Task: estimate the r2SCAN result for tetragonal NdPt₂Ge₂ (space group P4/nmm, tetragonal).
Answer: ⟨V_Bader⟩(Nd) 19.3 Å3, ⟨V_Bader⟩(Pt) 22.6 Å3 and ⟨V_Bader⟩(Ge) 15.2 Å3

Task: estimate the r2SCAN result for orthorhombic YPTe (space group Pnma, orthorhombic).
Answer: ⟨V_Bader⟩(Y) 15.2 Å3, ⟨V_Bader⟩(P) 23.0 Å3 and ⟨V_Bader⟩(Te) 34.5 Å3

Q: What does r2SCAN give for hexagonal MgAg₃ (space group P6₃/mmc, hexagonal)?
A: The ⟨V_Bader⟩(Mg) is 6.2 Å3 and the ⟨V_Bader⟩(Ag) is 21.2 Å3.

Task: estimate the r2SCAN+rVV10 result for monoclinic C₁₆H₁₂BrNO₃ (space group P2₁, monoclinic).
Answer: ⟨V_Bader⟩(C) 10.0 Å3, ⟨V_Bader⟩(H) 5.9 Å3, ⟨V_Bader⟩(O) 17.1 Å3, ⟨V_Bader⟩(N) 13.4 Å3 and ⟨V_Bader⟩(Br) 36.5 Å3

Task: estimate the r2SCAN+U+rVV10 result for ammineite (Cu(NH₃)₂Cl₂).
Answer: ⟨V_Bader⟩(Cu) 10.7 Å3, ⟨V_Bader⟩(N) 14.2 Å3, ⟨V_Bader⟩(H) 3.3 Å3 and ⟨V_Bader⟩(Cl) 28.1 Å3

Task: estimate the r2SCAN+rVV10 result for triclinic C₄H₁₈Cl₂CuN₁₀O₂ (space group P1̄, triclinic).
Answer: ⟨V_Bader⟩(Cu) 11.6 Å3, ⟨V_Bader⟩(C) 4.4 Å3, ⟨V_Bader⟩(O) 19.3 Å3, ⟨V_Bader⟩(N) 14.6 Å3, ⟨V_Bader⟩(H) 3.0 Å3 and ⟨V_Bader⟩(Cl) 33.5 Å3

Task: estimate the r2SCAN result for tetragonal Hf₅Mn₄Al (space group P4/mmm, tetragonal).
Answer: ⟨V_Bader⟩(Hf) 15.6 Å3, ⟨V_Bader⟩(Mn) 17.9 Å3 and ⟨V_Bader⟩(Al) 19.4 Å3

Task: estimate the r2SCAN result for tetragonal Sr₂Y₂Sn₂O (space group I4/mmm, tetragonal).
Answer: ⟨V_Bader⟩(Sr) 22.1 Å3, ⟨V_Bader⟩(Y) 16.5 Å3, ⟨V_Bader⟩(Sn) 52.3 Å3 and ⟨V_Bader⟩(O) 15.5 Å3

Q: What does r2SCAN+rVV10 give for monoclinic C₁₂H₁₆Br₂ (space group P2₁/c, monoclinic)?
A: The ⟨V_Bader⟩(C) is 9.2 Å3, the ⟨V_Bader⟩(H) is 6.0 Å3 and the ⟨V_Bader⟩(Br) is 35.3 Å3.

Task: estimate the r2SCAN result for V3Ru4Ga (space group Pmmm).
Answer: ⟨V_Bader⟩(V) 9.2 Å3, ⟨V_Bader⟩(Ru) 17.1 Å3 and ⟨V_Bader⟩(Ga) 11.2 Å3

Q: What does r2SCAN+rVV10 give for RbKVSe2S (space group C2/m)?
A: The ⟨V_Bader⟩(Rb) is 28.9 Å3, the ⟨V_Bader⟩(K) is 21.8 Å3, the ⟨V_Bader⟩(V) is 10.9 Å3, the ⟨V_Bader⟩(Se) is 43.8 Å3 and the ⟨V_Bader⟩(S) is 32.5 Å3.

Task: estimate the r2SCAN result for hexagonal Zr₅Ge₃P (space group P6₃/mcm, hexagonal).
Answer: ⟨V_Bader⟩(Zr) 15.3 Å3, ⟨V_Bader⟩(Ge) 24.4 Å3 and ⟨V_Bader⟩(P) 19.3 Å3